Simulation summary

Formula	Space group	Functional	P–neighbour distance averaged over the 9 closest atoms [Å]	As–neighbour distance averaged over the 9 closest atoms [Å]
Na4K4AsPCl2	Pm, #6	GGA-PBEsol	3.107	3.151